With DFT (r2SCAN), we obtain for vanadium at the Si position paired with Cl at the C position in 4H-CSi (P63mc) (on the quasi-cubic site of C and the quasi-cubic site of Si, net spin 1 μB at charge +3 and 2 μB at charge +2) (remark: such values missed their lab check) a Franck–Condon relaxation energy in charge state +3 after a vertical transition from charge state +2 of 0.44 eV, a Huang–Rhys factor in charge state +3, starting from the geometry of charge state +2 of 8.9, an effective vibrational quantum ħΩ at charge +3 along the generalized coordinate Q between charge states +3 and +2 of 43 meV, a Franck–Condon relaxation energy in charge state +2 after a vertical transition from charge state +3 of 0.44 eV, a Huang–Rhys factor in charge state +2, starting from the geometry of charge state +3 of 8.9 and an effective vibrational quantum ħΩ at charge +2 along the generalized coordinate Q between charge states +3 and +2 of 43 meV.